Simulation summary

the aqueous [GeF(OH)5]²⁻ ion (octahedral coordination, spin singlet) was studied in ωB97M-V/SMD//B3LYP-D4 with 12 explicit outer waters, where its total intrinsic atomic orbital charge on the outer waters equals -0.67 e.

Within ωB97M-V/SMD//B3LYP-D4 with 12 explicit outer waters, the aqueous [InCl5(H2O)]²⁻ ion (octahedral coordination, spin singlet) is found to have a total intrinsic atomic orbital charge on the outer waters of -0.24 e.

aqueous-phase [Sn(C6H6O7)(OH)2(H2O)2] (octahedral, singlet, ligand bound by 1 alcohol O and 1 carboxyl O, protonated at carboxyl O ×2; ligand, in any protonation state: citrate) was studied in ωB97M-V/SMD//B3LYP-D4 with 12 explicit outer waters, where its total intrinsic atomic orbital charge on the outer waters equals 0.29 e.

Within ωB97M-V/SMD//B3LYP-D4 with 12 explicit outer waters, the aqueous species Pb(C2H7NO)(H2O)3²⁺ (square pyramidal, singlet, ligand bound by 1 alcohol OH and 1 amine N, protonated at coordinated alcohol O; ligand, in any protonation state: ethanolamine) (remark: a structure keeps a stray imaginary mode) is found to have a total intrinsic atomic orbital charge on the outer waters of 0.30 e.

Within ωB97M-V/SMD//B3LYP-D4 with 12 explicit outer waters, aqueous-phase [Ru(HO2)(OH)3(H2O)2] (octahedral, triplet, ligand bound by 1 O, protonated at O; ligand, in any protonation state: peroxide) is found to have a total intrinsic atomic orbital charge on the outer waters of 0.08 e.

the aqueous species Sn(NH2OH)(H2O)4²⁺ (square pyramidal, singlet, ligand bound by 1 O on N, protonated at amine N; ligand, in any protonation state: hydroxylamine) was studied in ωB97M-V/SMD//B3LYP-D4 with 12 explicit outer waters, where its total intrinsic atomic orbital charge on the outer waters equals 0.43 e.

Within ωB97M-V/SMD//B3LYP-D4 with 12 explicit outer waters, the aqueous [TiO(C3H2O4)(OH)2]²⁻ ion (square pyramidal, singlet, ligand bound by 2 carboxyl O; ligand, in any protonation state: malonate) is found to have a total intrinsic atomic orbital charge on the outer waters of -0.57 e.

Within ωB97M-V/SMD//B3LYP-D4 with 12 explicit outer waters, [WO2Cl2(OH)(H2O)]⁻ in aqueous solution (octahedral coordination, spin singlet) is found to have a total intrinsic atomic orbital charge on the outer waters of -0.03 e.